Simulation summary

O-vacancy defect with NH added, near the a-Al2O3/a-InGaZnO4 heterointerface, 1.5 Å into the a-InGaZnO4 from interface 1 / HSE06 (remark: one site in one model; the passivant doesn't stay bonded at the defect; includes a wider rearrangement of the stack; an unsure charge correction; this method missed its lab check) / transition level above valence band of amorphous InGaZnO4 (+6/+5): 1.53 eV
an O vacancy with added NH near the interface of amorphous SiO2 on amorphous InGaZnO4, 0.3 Å into the amorphous SiO2 from interface 1 / HISS (remark: one site in one model; a metastable level in HSE06; the passivant doesn't stay bonded at the defect; the same calculation in HSE06 missed its lab check) / transition level above valence band of amorphous InGaZnO4 (+1/0): 2.32 eV
Zn on Hf's site near the interface of amorphous HfO2 on amorphous InGaZnO4, 5.5 Å into the amorphous HfO2 from interface 2, at a site bonded to 7 O / HSE06 (remark: one site in one model; a metastable level; this method missed its lab check) / transition level above valence band of amorphous InGaZnO4 (-1/-2): 1.35 eV / transition level below conduction band of amorphous InGaZnO4 (-1/-2): 1.28 eV / transition level above valence band of amorphous HfO2 (-1/-2): 0.96 eV / transition level below conduction band of amorphous HfO2 (-1/-2): 4.59 eV